DFT results

TiSi2 (Fddd), Mn on Ti's site, with a the shortest axis and c the longest | RPBE (remark: it's magnetic in only some functionals) | local magnetic moment of the Mn defect atom, positive when parallel to the cell's total moment: 0.00 Bohr magnetons
cobalt disilicide (#225), Mn incorporated on the Si sublattice (Mn_{Si}) | PBEsol (remark: it's magnetic in only some functionals) | local magnetic moment of the Mn defect atom, positive when parallel to the cell's total moment: 1.57 Bohr magnetons
molybdenum (#229), Mn at a substitutional site (Mn_{Mo}) | PBEsol (remark: it's magnetic in only some functionals) | local magnetic moment of the Mn defect atom, positive when parallel to the cell's total moment: 2.33 Bohr magnetons
MoSi2 (I4/mmm), Mn on Mo's site | PBEsol (remark: it's magnetic in only some functionals) | local magnetic moment of the Mn defect atom, positive when parallel to the cell's total moment: 0.00 Bohr magnetons
aluminum (#225), Mn at a substitutional site (Mn_{Al}) | RPBE | local magnetic moment of the Mn defect atom, positive when parallel to the cell's total moment: 2.79 Bohr magnetons